{"formula": "oxygen grain boundary diffusion in fcc gold at the Σ9 (114)[1-10] symmetric tilt GB", "xc": "PBEsol", "remark": "the same calculation in r2SCAN missed its lab check", "segregation energy referenced to the solute's lowest-energy site in bulk Au (negative values favor segregation) [eV]": -0.54}